Formula	System	Theory	Remark	Result
α-cristobalite SiO₂(101) slab terminated by 4.9 single Si–OH groups per nm² of surface	etch step (*O)3SiF + PF3(g) → (*O)2SiF2 + *OPF2 (PF3 breaking the Si-O back bond), A_cell = 1.63 nm²	HSE06-D3(BJ)//r2SCAN+rVV10	not checked against measurements	binding energy of the reactant to the surface (negative if bound) -0.31 eV; E_rxn (product minus isolated reactants) 0.54 eV
Si(100) 2×1 with both atoms of every dimer bearing one H	etch step (*O)(*Si)(*SiH)SiF + HF(g) → (*O)(*SiH)SiF2 + *SiH (HF breaking the Si-Si back bond; O inserted in one of its back bonds), 1.18 nm² slab cell	ωB97M-V//r2SCAN+rVV10	not checked against measurements	initial-state adsorption energy E_ads (negative values indicate binding) -0.39 eV; energy change from the separated reactants to the product -1.58 eV
2×1-reconstructed Si(001), otherwise H-terminated	reaction PH3(g) → PH2* + H* (dissociative adsorption; PH2 goes to the Si atom and H to the Ge atom) at the two atoms of one dimer (bare Si and bare Ge), in-plane supercell area 2.36 nm²	ωB97M-V//r2SCAN+rVV10 with a CCSD(T) cluster correction	not checked against measurements	binding energy before reaction (negative if bound) -1.13 eV; energy change on going from the separated reactants to the product -2.17 eV
bare Ge(100), with buckled dimers (p(2×2))	etch step COF2(g) → COF (on 1 Ge) + F (on 1 Ge) (COF2 breaking its C-F bond), 1.28 nm² cell	rev-vdW-DF2//r2SCAN+rVV10	not checked against measurements	binding energy of the reactant to the surface (negative if bound) -0.44 eV; E_rxn (product minus isolated reactants) -1.70 eV
β-phase Si₃N₄ (0001) surface functionalized with NH₂ at 6.0 groups/nm² and NH at 6.0 groups/nm²	etch step (*N)2GeF2 + H2O(g) → (*N)GeF2(OH) + *NH (H2O breaking the Ge-N back bond; once the site has reacted with 1 HF; Ge in place of the reacting Si atom; the site also has a dative bond to *NH2), A_cell = 1.50 nm²	HSE06-D3(BJ)//r2SCAN+rVV10	not checked against measurements	binding energy of the reactant to the surface (negative if bound) -0.62 eV; E_rxn (product minus isolated reactants) -0.22 eV
adsorbate-free Si(001)-2×1 with one C atom on the nearest crystallographically similar top site not bonded to the site	reaction AsH3(g) → AsH2* + H* (dissociative adsorption) at the two atoms of one dimer (bare Si and bare Si), in-plane supercell area 2.36 nm²	r2SCAN+rVV10	not checked against measurements	binding energy before reaction (negative if bound) -0.98 eV; energy change on going from the separated reactants to the product -2.54 eV